Fe6 Ga6 Lu1 (space group Immm, no. 71) by r²SCAN (remark: metallic, and in good metals electrons carry most of the heat) => K/μ 1.80, v$_l$ 5.19 km s⁻¹, v$_t$ 2.93 km s⁻¹, Debye velocity 3.26 km s⁻¹, characteristic Debye temperature Θ 402 K, κ$_L$,min 1.1 W m-1 K-1
Bi1 Na1 O2 (space group C2/c, no. 15) by r²SCAN => K/μ 1.93, v$_l$ 3.38 km s⁻¹, v$_t$ 1.87 km s⁻¹, Debye velocity 2.08 km s⁻¹, characteristic Debye temperature Θ 249 K, κ$_L$,min 0.64 W m-1 K-1
Al1 In6 Mg5 (space group Immm, no. 71) by r²SCAN (remark: metallic, and in good metals electrons carry most of the heat) => K/μ 2.71, v$_l$ 3.72 km s⁻¹, v$_t$ 1.85 km s⁻¹, Debye velocity 2.08 km s⁻¹, characteristic Debye temperature Θ 219 K, κ$_L$,min 0.52 W m-1 K-1
Co1 O6 Rh1 Sr1 (space group P1, no. 1) by r2SCAN+U => K/μ 2.40, v$_l$ 5.87 km s⁻¹, v$_t$ 3.03 km s⁻¹, Debye velocity 3.40 km s⁻¹, characteristic Debye temperature Θ 430 K, κ$_L$,min 1.2 W m-1 K-1
Au1 Cr1 Pd6 (space group P4/mmm, no. 123) by r²SCAN (remark: metallic, and in good metals electrons carry most of the heat) => K/μ 3.30, v$_l$ 4.46 km s⁻¹, v$_t$ 2.07 km s⁻¹, Debye velocity 2.33 km s⁻¹, characteristic Debye temperature Θ 281 K, κ$_L$,min 0.78 W m-1 K-1
Ca3 In2 La1 (space group Pmc2$_1$, no. 26) by r²SCAN (remark: metallic, and in good metals electrons carry most of the heat) => K/μ 1.83, v$_l$ 3.63 km s⁻¹, v$_t$ 2.04 km s⁻¹, Debye velocity 2.27 km s⁻¹, characteristic Debye temperature Θ 211 K, κ$_L$,min 0.42 W m-1 K-1
Co5 Mg1 Ti4 (space group P4/mmm, no. 123) by r²SCAN (remark: metallic, and in good metals electrons carry most of the heat) => K/μ 1.50, v$_l$ 6.23 km s⁻¹, v$_t$ 3.70 km s⁻¹, Debye velocity 4.09 km s⁻¹, characteristic Debye temperature Θ 513 K, κ$_L$,min 1.3 W m-1 K-1
Ge4 Ir3 Pd1 Sr2 (space group P-4m2, no. 115) by r²SCAN (remark: metallic, and in good metals electrons carry most of the heat) => K/μ 4.56, v$_l$ 4.02 km s⁻¹, v$_t$ 1.66 km s⁻¹, Debye velocity 1.88 km s⁻¹, characteristic Debye temperature Θ 209 K, κ$_L$,min 0.57 W m-1 K-1
Pd3 Se6 Te2 (space group R-3, no. 148) by r²SCAN (remark: metallic, and in good metals electrons carry most of the heat) => K/μ 3.40, v$_l$ 3.48 km s⁻¹, v$_t$ 1.60 km s⁻¹, Debye velocity 1.80 km s⁻¹, characteristic Debye temperature Θ 188 K, κ$_L$,min 0.45 W m-1 K-1
Rh2 Sc1 Si3 (space group I4/mmm, no. 139) by r²SCAN (remark: metallic, and in good metals electrons carry most of the heat) => K/μ 2.51, v$_l$ 6.52 km s⁻¹, v$_t$ 3.33 km s⁻¹, Debye velocity 3.73 km s⁻¹, characteristic Debye temperature Θ 441 K, κ$_L$,min 1.2 W m-1 K-1
Ba1 Sr5 Zn4 (space group P4/mmm, no. 123) by r²SCAN (remark: metallic, and in good metals electrons carry most of the heat) => K/μ 1.42, v$_l$ 3.16 km s⁻¹, v$_t$ 1.90 km s⁻¹, Debye velocity 2.10 km s⁻¹, characteristic Debye temperature Θ 192 K, κ$_L$,min 0.36 W m-1 K-1
Sr4GaBi4 (space group P42/nmc) by r2SCAN+rVV10 (remark: metallic, and in good metals electrons carry most of the heat) => K/μ 2.42, v$_l$ 2.87 km s⁻¹, v$_t$ 1.48 km s⁻¹, Debye velocity 1.66 km s⁻¹, characteristic Debye temperature Θ 150 K, κ$_L$,min 0.30 W m-1 K-1
ZrCuGa2 (space group P4/mmm) by r²SCAN (remark: metallic, and in good metals electrons carry most of the heat) => K/μ 1.70, v$_l$ 5.34 km s⁻¹, v$_t$ 3.07 km s⁻¹, Debye velocity 3.41 km s⁻¹, characteristic Debye temperature Θ 402 K, κ$_L$,min 1.0 W m-1 K-1
Ba2 Mg1 O6 Rh1 (space group Fm-3m, no. 225) by r²SCAN => K/μ 1.66, v$_l$ 6.10 km s⁻¹, v$_t$ 3.52 km s⁻¹, Debye velocity 3.91 km s⁻¹, characteristic Debye temperature Θ 494 K, κ$_L$,min 1.3 W m-1 K-1
In2 Rh3 Sn1 Y3 (space group Amm2, no. 38) by r²SCAN (remark: metallic, and in good metals electrons carry most of the heat) => K/μ 3.75, v$_l$ 4.27 km s⁻¹, v$_t$ 1.90 km s⁻¹, Debye velocity 2.14 km s⁻¹, characteristic Debye temperature Θ 230 K, κ$_L$,min 0.59 W m-1 K-1
Y5ZrP6 (space group C2/m) by r²SCAN (remark: metallic, and in good metals electrons carry most of the heat) => K/μ 1.41, v$_l$ 6.50 km s⁻¹, v$_t$ 3.92 km s⁻¹, Debye velocity 4.34 km s⁻¹, characteristic Debye temperature Θ 461 K, κ$_L$,min 1.0 W m-1 K-1
Co6 Ni1 Rh1 (space group P-6m2, no. 187) by r²SCAN (remark: metallic, and in good metals electrons carry most of the heat) => K/μ 2.57, v$_l$ 6.01 km s⁻¹, v$_t$ 3.04 km s⁻¹, Debye velocity 3.41 km s⁻¹, characteristic Debye temperature Θ 454 K, κ$_L$,min 1.3 W m-1 K-1
Ag2 Ga1 Mg1 (space group Fm-3m, no. 225) by r²SCAN (remark: metallic, and in good metals electrons carry most of the heat) => K/μ 3.39, v$_l$ 3.94 km s⁻¹, v$_t$ 1.81 km s⁻¹, Debye velocity 2.04 km s⁻¹, characteristic Debye temperature Θ 236 K, κ$_L$,min 0.64 W m-1 K-1
Ca1 Ge1 O8 P2 (space group C2/c, no. 15) by r²SCAN => K/μ 1.49, v$_l$ 6.94 km s⁻¹, v$_t$ 4.13 km s⁻¹, Debye velocity 4.57 km s⁻¹, characteristic Debye temperature Θ 603 K, κ$_L$,min 1.7 W m-1 K-1
Ba1 Sr3 Zn8 (space group P3m1, no. 156) by r²SCAN (remark: metallic, and in good metals electrons carry most of the heat) => K/μ 1.87, v$_l$ 3.42 km s⁻¹, v$_t$ 1.91 km s⁻¹, Debye velocity 2.12 km s⁻¹, characteristic Debye temperature Θ 223 K, κ$_L$,min 0.50 W m-1 K-1
Mg2Ga3Al2 (space group P-1) by r²SCAN (remark: metallic, and in good metals electrons carry most of the heat) => K/μ 4.60, v$_l$ 4.36 km s⁻¹, v$_t$ 1.79 km s⁻¹, Debye velocity 2.03 km s⁻¹, characteristic Debye temperature Θ 230 K, κ$_L$,min 0.64 W m-1 K-1
Al1 La2 Sn2 (space group C2/m, no. 12) by r²SCAN (remark: metallic, and in good metals electrons carry most of the heat) => K/μ 1.82, v$_l$ 3.95 km s⁻¹, v$_t$ 2.22 km s⁻¹, Debye velocity 2.47 km s⁻¹, characteristic Debye temperature Θ 239 K, κ$_L$,min 0.49 W m-1 K-1
calcium erbium sulfide (CaEr$_2$S$_4$) (space group Pnma, no. 62) by r²SCAN => K/μ 1.95, v$_l$ 4.78 km s⁻¹, v$_t$ 2.64 km s⁻¹, Debye velocity 2.94 km s⁻¹, characteristic Debye temperature Θ 307 K, κ$_L$,min 0.69 W m-1 K-1
Ca3 Cu2 P4 Zn2 (space group P-3m1, no. 164) by r²SCAN => K/μ 1.44, v$_l$ 6.07 km s⁻¹, v$_t$ 3.65 km s⁻¹, Debye velocity 4.03 km s⁻¹, characteristic Debye temperature Θ 453 K, κ$_L$,min 1.1 W m-1 K-1
Ca4 Cu3 Pt1 (space group Pmm2, no. 25) by r²SCAN (remark: metallic, and in good metals electrons carry most of the heat) => K/μ 1.95, v$_l$ 3.99 km s⁻¹, v$_t$ 2.20 km s⁻¹, Debye velocity 2.46 km s⁻¹, characteristic Debye temperature Θ 256 K, κ$_L$,min 0.57 W m-1 K-1
Mg2 Pd1 Zn6 (space group C2/m, no. 12) by r²SCAN (remark: metallic, and in good metals electrons carry most of the heat) => K/μ 2.96, v$_l$ 4.32 km s⁻¹, v$_t$ 2.08 km s⁻¹, Debye velocity 2.34 km s⁻¹, characteristic Debye temperature Θ 276 K, κ$_L$,min 0.74 W m-1 K-1
Ti4MoPd3 (space group P4/mmm) by r²SCAN (remark: metallic, and in good metals electrons carry most of the heat) => K/μ 4.79, v$_l$ 5.09 km s⁻¹, v$_t$ 2.06 km s⁻¹, Debye velocity 2.33 km s⁻¹, characteristic Debye temperature Θ 276 K, κ$_L$,min 0.81 W m-1 K-1
Ag1 Cr1 S4 Zr1 (space group Cm, no. 8) by r²SCAN => K/μ 2.56, v$_l$ 4.28 km s⁻¹, v$_t$ 2.17 km s⁻¹, Debye velocity 2.43 km s⁻¹, characteristic Debye temperature Θ 265 K, κ$_L$,min 0.64 W m-1 K-1
Cu1 Mg1 Pd4 (space group C2/m, no. 12) by r²SCAN (remark: metallic, and in good metals electrons carry most of the heat) => K/μ 3.31, v$_l$ 4.62 km s⁻¹, v$_t$ 2.15 km s⁻¹, Debye velocity 2.42 km s⁻¹, characteristic Debye temperature Θ 295 K, κ$_L$,min 0.84 W m-1 K-1
zinc selenate (ZnSeO$_4$) (space group I-4, no. 82) by r²SCAN => K/μ 2.29, v$_l$ 2.84 km s⁻¹, v$_t$ 1.49 km s⁻¹, Debye velocity 1.67 km s⁻¹, characteristic Debye temperature Θ 194 K, κ$_L$,min 0.49 W m-1 K-1
Ca5 Ga6 O14 (space group Cmc2$_1$, no. 36) by r²SCAN => K/μ 2.57, v$_l$ 6.24 km s⁻¹, v$_t$ 3.16 km s⁻¹, Debye velocity 3.54 km s⁻¹, characteristic Debye temperature Θ 442 K, κ$_L$,min 1.2 W m-1 K-1
Al1 Co3 Ti2 (space group Cmmm, no. 65) by r²SCAN (remark: metallic, and in good metals electrons carry most of the heat) => K/μ 1.60, v$_l$ 6.95 km s⁻¹, v$_t$ 4.06 km s⁻¹, Debye velocity 4.50 km s⁻¹, characteristic Debye temperature Θ 575 K, κ$_L$,min 1.5 W m-1 K-1